First-principles data

Formula; Case; Method; Remark; Distance from S to Si (the nearest Si) [Å]; Distance from S to Si (the 2nd to 4th nearest Si) [Å]
zinc-blende GeSi; sulfur on the germanium site (S_Ge), ordered model, neutral; DFT-r2SCAN; rough, as its electronic state depends on the k-points; 2.39; 2.52